{"formula": "CO₂ on unpassivated Cu₂O(111)", "case": "coverage 0.81 per nm², intact", "xc": "r2SCAN+rVV10", "remark": "distant slab atoms move, so it may depend on the cell's size; the surface is metastable, as it has a lower form", "Bader charge on the adsorbate (net, positive for electron loss) [e]": -0.02, "E_vac(after adsorption) − E_vac(before adsorption) [eV]": -0.41}
{"formula": "H2S adsorbed on Cu(100), with half a layer of Cl in fourfold hollows (c(2×2))", "case": "coverage 0.99 per nm², intact", "xc": "r2SCAN+rVV10", "Bader charge on the adsorbate (net, positive for electron loss) [e]": 0.02, "ΔΦ [eV]": 0.02}
{"formula": "CCHCHCCHCHC* on Rh(211)", "xc": "rev-vdW-DF2", "Bader charge on the adsorbate (net) [e]": -0.91, "Δφ on adsorption at 1.07 nm² per adsorbate [eV]": -0.64, "upper end of the adsorbate's harmonic vibrational spectrum [cm-1]": 3020}
{"formula": "SF₆ on am-Al₂O₃ with a surface OH concentration of 7.2×10¹⁴ cm⁻²", "case": "coverage 0.90 per nm², intact", "xc": "r2SCAN+rVV10", "remark": "one small patch, and a learned potential made the glass; the surface is metastable, as it has a lower form; a bond of the surface opens", "Bader charge on the adsorbate (net, positive for electron loss) [e]": -0.03, "E_vac(after adsorption) − E_vac(before adsorption) [eV]": -0.02}
{"formula": "atomic Br adsorbed on TiN(111), with a full layer of NH in the places of the next N", "case": "coverage 1.08 per nm²", "xc": "r2SCAN+rVV10", "remark": "an idealized termination", "Bader charge on the adsorbate (net, positive for electron loss) [e]": -0.72, "ΔΦ [eV]": 2.48, "magnitude of the net Hirshfeld spin moment on the adsorbate [Bohr magnetons]": 0.00}
{"formula": "CH₂C adsorbate on (021)-oriented C49 TiSi₂ terminated by its Si plane (lattice constants a < c < b)", "xc": "rev-vdW-DF2", "Bader charge on the adsorbate (net) [e]": -2.15, "Δφ on adsorption at 1.36 nm² per adsorbate [eV]": -0.17, "upper end of the adsorbate's harmonic vibrational spectrum [cm-1]": 3030}
{"formula": "SiCl2SiCl3 adsorbed on Si-terminated tetragonal MoSi2(112) precovered with 3.2 CH per nm²", "case": "1.24 nm² cell", "xc": "rev-vdW-DF2", "Bader charge on the adsorbate (net) [e]": -0.35, "Δφ on adsorption [eV]": 0.59, "upper end of the adsorbate's harmonic vibrational spectrum [cm-1]": 566}
{"formula": "CH3N(CH2)CH2CHN(CH2)CH3 adsorbed on Co/Si-terminated CoSi(100)", "xc": "rev-vdW-DF2", "Bader charge on the adsorbate (net) [e]": -0.60, "Δφ on adsorption at 1.17 nm² per adsorbate [eV]": -1.43, "upper end of the adsorbate's harmonic vibrational spectrum [cm-1]": 3095}
{"formula": "Ir(CH₂CHCH)(CO)₃/IrSi(011), Si-terminated, axes b < a < c", "xc": "rev-vdW-DF2", "remark": "some starts fell apart, so it may be short-lived", "Bader charge on the adsorbate (net) [e]": -1.04, "Δφ on adsorption at 1.57 nm² per adsorbate [eV]": -0.02, "upper end of the adsorbate's harmonic vibrational spectrum [cm-1]": 3037}
{"formula": "HexSH adsorbed on Mo(110), with half a layer of O in threefold hollows (2×1)", "case": "coverage 0.89 per nm², intact", "xc": "r2SCAN+rVV10", "remark": "at best metastable, as a reacted form is lower in r2SCAN+rVV10", "Bader charge on the adsorbate (net, positive for electron loss) [e]": 0.03, "ΔΦ [eV]": -1.20}
{"formula": "CF4 adsorbed on bare θ-TaN(0001), ending in Ta", "case": "coverage 1.12 per nm², intact", "xc": "r2SCAN+rVV10", "remark": "the surface is metastable, as it has a lower form", "Bader charge on the adsorbate (net, positive for electron loss) [e]": -0.06, "ΔΦ [eV]": -0.16}
{"formula": "Ru(EtCp)2 adsorbed on diamond(100)-(2×1), with one H on each dimer atom", "case": "coverage 0.99 per nm², intact", "xc": "r2SCAN+rVV10", "Bader charge on the adsorbate (net, positive for electron loss) [e]": -0.01, "E_vac(after adsorption) − E_vac(before adsorption) [eV]": -0.02}
{"formula": "octafluorocyclobutane adsorbed on α-quartz SiO2(0001) with 9.7 geminal silanols per nm²", "case": "coverage 0.70 per nm², intact", "xc": "r2SCAN+rVV10", "Bader charge on the adsorbate (net, positive for electron loss) [e]": -0.02, "E_vac(after adsorption) − E_vac(before adsorption) [eV]": -0.06}
{"formula": "N₂O on 1 ML fcc-site H preadsorbed on Ru(0001)", "case": "coverage 0.99 per nm², intact", "xc": "r2SCAN+rVV10", "Bader charge on the adsorbate (net, positive for electron loss) [e]": -0.02, "ΔΦ [eV]": -0.06}
{"formula": "C2H5 adsorbed on Al-terminated θ-CuAl2(001) precovered with 10.9 N per nm²", "case": "1.46 nm² cell", "xc": "rev-vdW-DF2", "remark": "the surface itself rearranges; may include a further rebuilding of the surface", "Bader charge on the adsorbate (net) [e]": -0.76, "Δφ on adsorption [eV]": 0.28, "upper end of the adsorbate's harmonic vibrational spectrum [cm-1]": 2957}
{"formula": "CHCH₂CH₂C* on Ir(211)", "xc": "rev-vdW-DF2", "Bader charge on the adsorbate (net) [e]": -0.41, "Δφ on adsorption at 1.09 nm² per adsorbate [eV]": -0.53, "upper end of the adsorbate's harmonic vibrational spectrum [cm-1]": 2962}
{"formula": "acetic acid adsorbed on bare NiSi(010), in the setting Pnma, whose b is the shortest axis", "case": "coverage 0.89 per nm², intact", "xc": "r2SCAN+rVV10", "remark": "the thin slab distorts; the surface is metastable, as it has a lower form; at best metastable, as a reacted form is lower in r2SCAN+rVV10", "Bader charge on the adsorbate (net, positive for electron loss) [e]": -1.43, "ΔΦ [eV]": -0.31}
{"formula": "HBr adsorbed on Si(100)-(2×1), with one OH and one H on each dimer, and every OH on the same side of the row", "case": "coverage 0.85 per nm², intact", "xc": "r2SCAN+rVV10", "remark": "at best metastable, as a reacted form is lower in r2SCAN+rVV10", "Bader charge on the adsorbate (net, positive for electron loss) [e]": -0.06, "E_vac(after adsorption) − E_vac(before adsorption) [eV]": 0.47}
{"formula": "B2 adsorbed on Si-terminated NiSi2(111)", "xc": "rev-vdW-DF2", "Bader charge on the adsorbate (net) [e]": -1.31, "Δφ on adsorption at 1.15 nm² per adsorbate [eV]": 0.22, "upper end of the adsorbate's harmonic vibrational spectrum [cm-1]": 1185}
{"formula": "CHF₃ adsorbate on a bare β-Si₃N₄(0001) slab", "case": "coverage 0.67 per nm², intact", "xc": "r2SCAN+rVV10", "remark": "the surface is metastable, as it has a lower form; at best metastable, as a reacted form is lower in r2SCAN+rVV10", "Bader charge on the adsorbate (net, positive for electron loss) [e]": -0.04, "E_vac(after adsorption) − E_vac(before adsorption) [eV]": -0.43}
{"formula": "SiH2(NHtBu)2 adsorbed on bare monoclinic ZrO2(-111)", "case": "coverage 0.75 per nm², intact", "xc": "r2SCAN+rVV10", "Bader charge on the adsorbate (net, positive for electron loss) [e]": 0.21, "E_vac(after adsorption) − E_vac(before adsorption) [eV]": -0.64}
{"formula": "CHCHCHCHCH adsorbed on the Al/Rh-terminated RhAl(110) surface", "xc": "rev-vdW-DF2", "Bader charge on the adsorbate (net) [e]": -1.73, "Δφ on adsorption at 1.01 nm² per adsorbate [eV]": -0.60, "upper end of the adsorbate's harmonic vibrational spectrum [cm-1]": 3021}
{"formula": "CH₃CH(CH₃)NCHCO* on Ni(111)", "xc": "rev-vdW-DF2", "Bader charge on the adsorbate (net) [e]": -0.57, "Δφ on adsorption at 0.85 nm² per adsorbate [eV]": -1.20, "upper end of the adsorbate's harmonic vibrational spectrum [cm-1]": 3020}
{"formula": "CF4 adsorbed on amorphous HfO2 with 6.7 OH per nm²", "case": "coverage 0.84 per nm², intact", "xc": "r2SCAN+rVV10", "remark": "one small patch, and a learned potential made the glass", "Bader charge on the adsorbate (net, positive for electron loss) [e]": -0.04, "E_vac(after adsorption) − E_vac(before adsorption) [eV]": -0.05}